We ran r2SCAN with HSE06 band edges on PtSb on 3C-SiC(001) (remark: this method failed its lab check) and found that its electron barrier is 0.63 eV and its hole barrier is 1.59 eV. When the GaAs (100)/Sc₃Si₅ interface is calculated with r2SCAN meta-GGA, the interface energy is 0.33 J/m². We ran r2SCAN+rVV10 with HSE06 band edges on cubic SiC₂N₄ (100) grown on rhombohedral Ga₃PO₇ (112̄0) and found that its valence offset (film less substrate) is 0.31 eV and its conduction offset (film less substrate) is 0.40 eV. When ML SnS₂ supported on Pd (111) is calculated with r2SCAN+rVV10, the unrelaxed work of separation is 1.925 J/m², the spacing is 2.001 Å, the work function of the contact is 5.319 eV and the change of vacuum level on adding the sheet is -0.023 eV. We ran HSE06+SOC on the CdSe/Zn₀.₆₂₅Cd₀.₃₇₅Se₀.₅₆₂₅Te₀.₄₃₇₅ interface, strained to GaSb (001) and found that its electron barrier from the first layer into the second is 0.557 eV, its hole barrier from the first layer into the second is -0.465 eV, its calculated first layer's gap is 1.388 eV and its calculated second layer's gap is 1.480 eV. When the Cd₀.₄₃₇₅Mg₀.₅₆₂₅S₀.₂₅Se₀.₇₅/InₓAl₁₋ₓAs (x = 0.5625) interface, strained to InP (110) is calculated with HSE06+SOC, the hole barrier from the first layer into the second is -1.291 eV, the calculated first layer's gap is 2.573 eV and the calculated second layer's gap is 1.299 eV. We ran r2SCAN meta-GGA on H interstitial at the Al(001)/Ge(001) interface (1.55 x 10^14 cm^-2) (remark: an idealized interface; this method failed its lab check) and found that its electron barrier is 0.14 eV and its hole barrier is 0.21 eV. When AlPb on Al₂O₃ is calculated with r2SCAN with HSE06 band edges (remark: a learned potential made the glass; doubtful), the hole barrier is 4.626 eV. We ran r2SCAN meta-GGA on antimony substituted for arsenic at the interface of Al₀.₅Ga₀.₅As grown on GaAs(001) (0.78 x 10^14 cm^-2) and found that its segregation energy (from the interior of GaAs) is 0.00 eV, its segregation energy (from the interior of Al0.5Ga0.5As) is -0.15 eV and its shift of the band offsets (Al0.5Ga0.5As less GaAs) is 0.00 eV. When a-SiO₂/largely crystalline HfO₂ with a dipole layer of mixed oxide, 75% Al plus 25% Ca is calculated with r2SCAN with HSE06's opening (remark: a learned potential made the glass), the calculated slab gap is 5.014 eV. When the Ti-ended Ti₂AlC (0001) (211 MAX structure)–Ca (001) interface is calculated with r2SCAN+rVV10, the work of separation is 1.98 J/m², the work of adhesion (at most twice the metal's surface energy) is 1.10 J/m², the contact angle is 0 degrees and the spacing is 2.90 Å. When cubic Cu₃TaS₄ (110) grown on cubic AlAs (110) is calculated with r2SCAN+rVV10 with HSE06 band edges, the valence offset (film less substrate) is -0.41 eV and the conduction offset (film less substrate) is 0.46 eV. We ran r2SCAN+rVV10 with HSE06 band edges on I41/amd YSi2(001) on F-43m NbRuSb(100) (remark: this method failed a lab check: a barrier's change between two metals on one substrate) and found that its electron barrier is 0.19 eV and its hole barrier is 0.80 eV. We ran r2SCAN with HSE06 band edges on the β-Ga₂O₃ (100)/Au₃Cu interface (remark: this method failed its lab check) and found that its electron barrier is 0.55 eV and its hole barrier is 3.63 eV. We ran HSE06 hybrid DFT on the sodium interstitial defect at the interface formed by Si₀.₅Ge₀.₅ on the (111) face of silicon (1.95 x 10^14 cm^-2) (remark: the alloy is an ordered stand-in) and found that its energy relative to the main interface site (as an interstitial, in the interior of Si) is 0.23 eV, its energy relative to the main interface site (as an interstitial, in the interface) is 0.00 eV and its energy relative to the main interface site (as an interstitial, in the interior of Si0.5Ge0.5) is 0.02 eV. We ran r2SCAN meta-GGA on the 4H-SiC (0001̄)/Pt interface and found that its interface energy is -1.74 J/m². When trigonal CdAs₂O₆ (101̄0) grown on cubic Tl₂PtCl₆ (100) is calculated with r2SCAN+rVV10, the work of separation is 0.20 J/m², the shortest distance across is 3.02 Å and the interface dipole is -0.16 eV. We ran r2SCAN meta-GGA on a-SiO₂/largely crystalline HfO₂ with a dipole layer of mixed oxide, 75% Ti plus 25% Eu (remark: a learned potential made the glass) and found that its threshold shift is -0.197 V, its added thickness is 2.542 Å and its energy per cation from its crystalline oxide is 0.084 eV. We ran HSE06+SOC on the In₀.₅Ga₀.₅As₀.₈₇₅P₀.₁₂₅/InP interface, strained to InP (001) and found that its electron barrier from the first layer into the second is 0.225 eV, its hole barrier from the first layer into the second is 0.412 eV, its calculated first layer's gap is 0.747 eV and its calculated second layer's gap is 1.384 eV. When tetragonal ZnSnSb₂ (110) grown on cubic GaSb (110) is calculated with r2SCAN+rVV10 with HSE06 band edges (remark: not checked against measurements), the valence offset (film less substrate) is 0.05 eV and the conduction offset (film less substrate) is -0.20 eV. When orthorhombic HfSi (110) grown on orthorhombic Ca₂Sn (001) is calculated with r2SCAN+rVV10, the shortest distance across is 2.70 Å and the interface dipole is 0.98 eV. We ran r2SCAN+rVV10 on tetragonal MgF₂ (110) grown on cubic Al (100) (remark: an idealized interface; this method failed its lab check) and found that its inverse interface capacitance with frozen ions is 0.7 m²/F and its added equivalent oxide thickness with frozen ions is 0.3 Å. We ran r2SCAN+rVV10 on rhombohedral MgTiO₃ (101̄4) grown on cubic InP (110) and found that its work of separation is 0.64 J/m², its shortest distance across is 2.16 Å and its interface dipole is -0.42 eV. When cubic La (110) grown on hexagonal TaB₂ (101̄1) is calculated with r2SCAN+rVV10, the work of separation is 2.75 J/m², the shortest distance across is 2.70 Å and the contact potential is -1.58 eV.